DFT results

[r2SCAN] a-InGaZnO4 obtained at a quenching rate of 270 K ps⁻¹, O atom (of a hydroxyl; neighbours In at 2.31 Å (which has 4 O), In at 2.40 Å (6 O), In at 2.46 Å (7 O), In at 2.57 Å (6 O); H at 0.976 Å; 0.98 Å from the defect) at interstitial H (charge -1; as a hydroxyl; nearest metals Zn at 2.3 Å, In at 2.5 Å, In at 2.6 Å, In at 2.7 Å and In at 2.9 Å) (remark: not checked against measurements; a learned potential made the glass; metals trap two of the electrons, and in HSE06 such forms are almost never as stable as charge +1; without the cell's charged background, about 0.2 eV higher per unit of positive charge; with the core hole its sign may differ): initial-state O 1s core-level binding energy shift relative to the O average in the defect-free film = 0.57 eV, initial-state oxygen 1s core-electron binding energy minus that of the same atom without the defect = 0.60 eV